DFT-PBE gives NaLiTa2O6 (R32) a D_calc of 7.038 g cm⁻³, a mean nearest-neighbour distance of 2.034 Å, a unit-cell parameter a of 5.390 Å, a c of 13.72 Å and a Na-site bond length averaged over the 12 nearest neighbours of 2.759 Å. DFT-PBEsol gives TaW2Mo2C5 (P-6m2) (P-6m2-type order, 7% pairs of dissimilar atoms) a D_calc of 12.72 g cm⁻³, a mean nearest-neighbour distance of 2.186 Å, a unit-cell parameter a of 2.919 Å and a c of 28.32 Å. DFT-r2SCAN gives CdGeCO (P3m1) a D_calc of 5.793 g cm⁻³, a mean nearest-neighbour distance of 2.016 Å, a unit-cell parameter a of 3.533 Å, a c of 5.650 Å and a Cd-site bond length averaged over the 4 nearest neighbours of 2.230 Å. DFT-PBEsol gives Ca2OsH6 (Fm-3m) (+1% isotropic strain within the (110) plane) a D_calc of 4.958 g cm⁻³, a mean nearest-neighbour distance of 1.894 Å, a min. Ca–1NN distance of 2.515 Å, a longest Ca bond length in the first coordination shell of 2.554 Å and a lattice strain perpendicular to the (110) planes of -0.559 %. r2SCAN+D3(BJ) gives AgAlO2 (P4/mmm) a D_calc of 5.787 g cm⁻³, a mean nearest-neighbour distance of 1.997 Å, a unit-cell parameter a of 3.607 Å, a c of 3.679 Å and an Al-site bond length averaged over the 4 nearest neighbours of 1.804 Å. DFT-PBEsol gives Zn2Sn2S3Se (Pm) a D_calc of 5.355 g cm⁻³, a mean nearest-neighbour distance of 2.523 Å, a unit-cell parameter a of 6.961 Å, a unit-cell parameter b of 3.727 Å, a c of 7.070 Å and a conventional-cell β of 113.3 °. DFT-PBEsol predicts that Au2Bi2SnSb (Pmm2) has a D_calc of 10.91 g cm⁻³, a mean nearest-neighbour distance of 2.939 Å, a unit-cell parameter a of 4.823 Å, a unit-cell parameter b of 4.826 Å, a c of 13.77 Å and a Bi-site bond length averaged over the 4 nearest neighbours of 3.008 Å. DFT-PBEsol predicts that ZrSi (Cmmm) (space group Pmm2 prior to optimization) has a D_calc of 5.668 g cm⁻³, a mean nearest-neighbour distance of 2.739 Å, a unit-cell parameter a of 3.895 Å, a unit-cell parameter b of 4.659 Å, a c of 3.852 Å and a shortest Zr–X distance (X any atom) of 2.739 Å. Experiment gives ZrSi (phase not stated) a density of 5.56 g/cm³ (X-ray). rVV10 gives NiCl2 (C2/m) (remark: not the ground state) a D_calc of 3.571 g cm⁻³, a mean nearest-neighbour distance of 2.420 Å, a unit-cell parameter a of 6.068 Å, a unit-cell parameter b of 3.504 Å, a c of 6.017 Å and a conventional-cell β of 109.6 °. As measured, NiCl2 (hexagonal, R-3m) has a density of 3.51 g/cm³. DFT-PBEsol predicts that Pb5C3 (Pmm2) has a D_calc of 9.883 g cm⁻³, a mean nearest-neighbour distance of 2.401 Å, a unit-cell parameter a of 3.703 Å, a unit-cell parameter b of 8.646 Å, a c of 5.626 Å and an average Pb-site bond length (first coordination sphere) of 2.505 Å. DFT-PBEsol predicts that Cu3Al4 (C2/m) has a D_calc of 5.194 g cm⁻³, a mean nearest-neighbour distance of 2.604 Å, a unit-cell parameter a of 8.648 Å, a unit-cell parameter b of 3.698 Å, a c of 6.021 Å and a conventional-cell β of 97.53 °. DFT (LDA) predicts that Pb5C4Ge (R3m) has a D_calc of 9.505 g cm⁻³, a mean nearest-neighbour distance of 2.314 Å, a unit-cell parameter a of 3.793 Å, a c of 48.66 Å and an average Pb-site bond length (first coordination sphere) of 2.298 Å. DFT-PBEsol gives Li6S2HBr (C2) a D_calc of 1.816 g cm⁻³, a mean nearest-neighbour distance of 2.147 Å, a unit-cell parameter a of 6.616 Å, a c of 8.916 Å, a conventional-cell β of 98.05 ° and a Br-site bond length averaged over the 10 nearest neighbours of 3.098 Å. DFT-PBE gives Al3InN2As2 (P3m1) (P3m1-type order, 6% pairs of dissimilar atoms) a D_calc of 4.378 g cm⁻³, a mean nearest-neighbour distance of 2.123 Å, a unit-cell parameter a of 3.645 Å and a c of 24.64 Å. DFT-r2SCAN predicts that K6TaNbSe8 (R3) has a D_calc of 3.625 g cm⁻³, a mean nearest-neighbour distance of 2.752 Å, a unit-cell parameter a of 11.76 Å, a c of 13.09 Å and a Ta-site bond length averaged over the 4 nearest neighbours of 2.408 Å. DFT-PBEsol gives Fe2Pt2Ni (I4mm) a D_calc of 14.61 g cm⁻³, a mean nearest-neighbour distance of 2.479 Å, a unit-cell parameter a of 2.793 Å, a c of 16.33 Å and a Pt-site bond length averaged over the 14 nearest neighbours of 2.829 Å.